Simulation summary

[LDA] Ca/Si co-substituted wurtzite AlN with cation-site fractions of 8.33% Ca and 8.33% Si, (0001) film, -2% epitaxial strain, one Al₄₀Ca₄Si₄N₄₈ SQS supercell, single-domain state (remark: the same calculation in r2SCAN+rVV10 missed its lab check): piezoelectric constant d33,f of a clamped film (along its normal) = 3.41 pm/V
[PBEsol] polar orthorhombic (Pca21) Hf₀.₅Zr₀.₅O₂ with Ge on 6.25% of the cation sites, single-domain (001) epitaxial film at +1% in-plane biaxial strain, single Hf₁₅Zr₁₅Ge₂O₆₄ SQS, 1 ∥ long axis, 3 ∥ polarization defined relative to the fluorite phase (remark: not checked against measurements): piezoelectric constant d33,f of a clamped film (along its normal) = -5.54 pm/V
[LDA] wurtzite Al₀.₆₇Sc₀.₃₃N doped with 16.7% B on the cation sites, (0001) film, +3% epitaxial strain, one Al₂₄Sc₁₆B₈N₄₈ SQS supercell, single-domain state (remark: the same calculation in r2SCAN+rVV10 missed its lab check): piezoelectric constant d33,f of a clamped film (along its normal) = 20.17 pm/V
[r2SCAN+rVV10] polar orthorhombic (Pca21) Hf0.5Zr0.5O2 with Gd on 12.5% of the cation sites and compensating vacancies on 3.12% of the O sites, (111) film at +2% biaxial strain, one quasi-random Hf14Zr14Gd4O62 cell, single domain, axis 1 the long one and 3 along the polarization as counted from fluorite (remark: not checked against measurements; the polar phase is strongly distorted; functionals disagree widely): piezoelectric constant d33,f of a clamped film (along its normal) = 5.01 pm/V
[r2SCAN+rVV10] polar o-Hf₀.₅Zr₀.₅O₂ with 6.25% of the cations replaced by La and 1.56% of the O sites left vacant as compensation, single-domain (111) epitaxial film at -2% in-plane biaxial strain, single Hf₁₅Zr₁₅La₂O₆₃ SQS, 1 ∥ long axis, 3 ∥ polarization defined relative to the fluorite phase (remark: not checked against measurements): piezoelectric constant d33,f of a clamped film (along its normal) = -15.50 pm/V
[r²SCAN] w-Al₀.₇₅Sc₀.₂₅N with 6.25% O on the anion sublattice and 2.08% compensating vacancies on the cation sublattice, (0001) film, -3% epitaxial strain, one Al₃₅Sc₁₂N₄₅O₃ SQS supercell, single-domain state (remark: the same calculation in r2SCAN+rVV10 missed its lab check): piezoelectric constant d33,f of a clamped film (along its normal) = 3.93 pm/V
[r²SCAN] polar orthorhombic (Pca21) HfO2 with Y on 6.25% of the cation sites and Ta on 6.25% of the cation sites, (001) film at 0% biaxial strain, one quasi-random Hf28Y2Ta2O64 cell, single domain, axis 1 the long one and 3 along the polarization as counted from fluorite (remark: not checked against measurements): piezoelectric constant d33,f of a clamped film (along its normal) = -3.32 pm/V
[r2SCAN+rVV10] polar orthorhombic (Pca21) HfO2 with Ti on 12.5% of the cation sites, (111) film at -2% biaxial strain, one quasi-random Hf28Ti4O64 cell, single domain, axis 1 the long one and 3 along the polarization as counted from fluorite (remark: not checked against measurements): piezoelectric constant d33,f of a clamped film (along its normal) = -2.44 pm/V